Computed values

At the GAM level, the (11-20) facet of ZnKP (space group P6<sub>3</sub>/mmc, #194) (8.1 Å slab) shows an ionization potential of 3.72 eV.
According to PET-MAD-S 1.6 (machine-learned potential), the (100) facet of MgLiFrTe<sub>2</sub> (space group I-4m2, #119) (11.5 Å slab) has a γ<sub>surf</sub> of 0.41 J/m2.
At the MS0 level, a sheet of Zr3TiS8 shows a CBM depth below vacuum of 5.43 eV.
According to HSE06 hybrid DFT, a neutral missing scandium atom (V<sub>Sc</sub>) in Zr<sub>2</sub>HfSc (space group P4/mmm, #123) (32-atom supercell, referenced to the pure elements) (remark: doubtful: it includes the strain energy of another functional's geometry) has a formation energy of 2.50 eV.
According to PET-OMat-S (machine-learned potential), La<sub>2</sub>CaP (space group R-3m, #166) has a C<sub>44</sub> of 8.24 GPa, a ν<sub>H</sub> of 0.277, a polycrystalline longitudinal sound velocity of 3.151 km/s, a shear sound speed (polycrystalline) of 1.750 km/s and a Debye temperature Θ<sub>D</sub> from the average sound velocity of 174.4 K.
According to r2SCAN+SOC, a neutral missing scandium atom (V<sub>Sc</sub>) in Pd<sub>3</sub>Sc<sub>3</sub>Mg<sub>2</sub> (space group P6<sub>3</sub>/mcm, #193) (32 atoms/cell) has a near-Fermi-level density of states (DOS, window half-width ≈ 0.4 eV) of 0.710 states/eV per atom.
At the PET-OMat-S (machine-learned potential) level, Ta<sub>3</sub>Te<sub>4</sub> (space group P6<sub>3</sub>/m, #176) shows a K<sub>0</sub> of 61 GPa.
According to HSE06 hybrid DFT, Ga<sub>2</sub>Cu<sub>3</sub>Y<sub>2</sub> (space group C2/m, #12) has a formation energy per atom of -0.46 eV/atom.
At the rVV10 level, an isolated sheet of SnZrSe<sub>4</sub> (space group Pmn2<sub>1</sub>, #31) (2 monolayers) shows a cleaving energy of 0.40 J/m2.
At the r2SCAN+rVV10 level, AgNa<sub>4</sub>I<sub>5</sub> (space group R-3m, #166) shows a mean atomic volume of 31.6 Å³/atom.
At the MACE-MPA-0 (machine-learned potential) level, Ba2PbPdO4 (space group I4/mmm) shows an isotropic shear modulus μ (Hill approximation) of 32.73 GPa, an E<sub>Hill</sub> of 85.94 GPa, a C<sub>11</sub> of 172.0 GPa, a C<sub>12</sub> of 81.55 GPa, a C<sub>13</sub> of 38.99 GPa and a C<sub>33</sub> of 86.21 GPa.
At the HISS level, a lithium-for-gold substitution (Li<sub>Au</sub>) in Ga<sub>2</sub>CuAuLa (space group Cmme, #67) (substituted fraction x = 1/6) shows a near-Fermi-level density of states (DOS, window half-width ≈ 0.4 eV) of 0.434 states/eV per atom.
According to r2SCAN meta-GGA, Y2MnS4 (space group Fd-3m) has a highest spin moment of any atom of 4.372 Bohr magnetons.
According to r2SCAN+rVV10, Ga substituting for Ge (site 3 of 6) in Sn2Ge6Se3Te5 (space group Pm) (16.7% Ga) has a theoretical gap between the highest occupied and lowest unoccupied levels of 0.000 eV.
At the HSE06 hybrid DFT level, the (001) surface of UPO4Cl (space group Cmcm) (7.0 Å film) shows a theoretical energy band gap of 3.14 eV.
According to HSE06 hybrid DFT, Pb<sub>2</sub>SeTe (space group Pmn2<sub>1</sub>, #31) has a lattice constant a of 4.483 angstrom, a lattice constant b of 12.69 angstrom, a unit-cell parameter c of 4.561 angstrom, a ρ<sub>calc</sub> of 7.947 g cm⁻³, a mean nearest-neighbour (NN) spacing of 3.052 angstrom and a closest atom–atom distance of 2.984 angstrom.
At the PBEsol+D3(BJ) level, the (100) facet of Al<sub>3</sub>Ga<sub>2</sub>P<sub>5</sub> (space group C2, #5) (4.3 Å slab) shows an ionization potential of 5.43 eV.
At the mBEEF level, a ruthenium-for-aluminum substitution (Ru<sub>Al</sub>) (site 1 of 3) in Al<sub>5</sub>W (space group P6<sub>3</sub>22, #182) (substituted fraction x = 1/40) shows a near-Fermi-level density of states (DOS, window half-width ≈ 0.4 eV) of 0.286 states/eV per atom.
At the DFT-LDA level, the (010) facet of Mo<sub>2</sub>Ti<sub>2</sub>CN (space group Imm2, #44) (8.4 Å slab) shows a theoretical energy band gap of 0.00 eV.
According to DD-PBE0, an iridium-for-hafnium substitution (Ir<sub>Hf</sub>) in HfS<sub>3</sub> (space group P2<sub>1</sub>/m, #11) (12.5% Ir doping) has a theoretical widest DOS gap near the Fermi level E<sub>F</sub> of 1.097 eV, a theoretical gap between the highest occupied and lowest unoccupied levels of 0.564 eV, a total magnetic moment per cell of 1 Bohr magnetons and a highest spin moment of any atom of 0.321 Bohr magnetons. In experiments on undoped HfS3 (ZrSe3 type, P21/m), the optical gap is 1.95 eV (diffuse reflectance spectroscopy).
At the r2SCAN meta-GGA level, N substituting for O in a sheet of NiO2 (1 in 24) shows a total magnetic moment per cell of 1 Bohr magnetons and a highest spin moment of any atom of 0.561 Bohr magnetons.
According to HISS, the (11-20) surface of La2PdAgGe2 (space group P-6m2) (4.4 Å film) has a theoretical energy band gap of 0.00 eV.
According to GGA-PBEsol, a neutral missing zinc atom (V<sub>Zn</sub>) (14-fold site) in Zn<sub>4</sub>AgAu<sub>3</sub> (space group R-3m, #166) (32-atom supercell, referenced to the pure elements) has a formation energy of 0.70 eV.
According to AM05, Ge substituting for N (site 5 of 6) in BaN6 (space group P21/m) (1 in 48) (remark: doubtful: it includes the strain energy of another functional's geometry) has a substitutional energy of 4.33 eV.
At the PBEsol+DMFT level, the (11-20) surface of MnSb2O6 (space group P-31m) (10.4 Å film) shows a largest lasting magnetic moment of any d shell in the paramagnetic regime of 4.869 Bohr magnetons and a highest instantaneous on-site magnetic moment of the d electrons of 4.882 Bohr magnetons.
At the optB88-vdW level, the (11-20) facet of Al<sub>2</sub>TaTi<sub>3</sub>C<sub>2</sub> (space group P3m1, #156) (6.1 Å slab) shows a workfunction of 3.51 eV.
At the optB88-vdW level, the (100) facet of AlPd<sub>2</sub>Sr<sub>2</sub> (space group Fdd2, #43) (7.7 Å slab) (remark: doubtful: it includes the strain energy of another functional's geometry) shows a γ<sub>surf</sub> of 0.94 J/m2.
According to HSE06 hybrid DFT, Ni<sub>3</sub>PdPt<sub>2</sub> (space group P3m1, #156) (remark: doubtful: it includes the strain energy of another functional's geometry) has a formation energy per atom of -0.22 eV/atom.
At the OFR2 level, a lead-for-arsenic substitution (Pb<sub>As</sub>) in PdAsO<sub>4</sub> (space group I4<sub>1</sub>md, #109) (substituted fraction x = 1/6) shows a near-Fermi-level density of states (DOS, window half-width ≈ 0.4 eV) of 0.295 states/eV per atom.
According to r2SCAN meta-GGA, a neutral Se vacancy (4-fold site) in Mn4CrSe8 (space group R-3m) (26-atom cell) has a near-Fermi-level density of states (DOS, window half-width ≈ 0.4 eV) of 0.349 states/eV per atom, a spin polarization near the Fermi level of 59.43 %, a total magnetic moment per cell of 37.9 Bohr magnetons and a highest spin moment of any atom of 4.239 Bohr magnetons.
According to r2SCAN meta-GGA, AgPt<sub>2</sub>Se<sub>4</sub> (space group P2/m, #10) has a lattice constant a of 6.568 angstrom, a lattice constant b of 7.501 angstrom and a unit-cell parameter c of 7.138 angstrom.
At the HSE06 hybrid DFT level, Zn<sub>2</sub>CdMg<sub>2</sub>Se<sub>5</sub> (space group R3m, #160) shows a formation energy per atom of -1.05 eV/atom.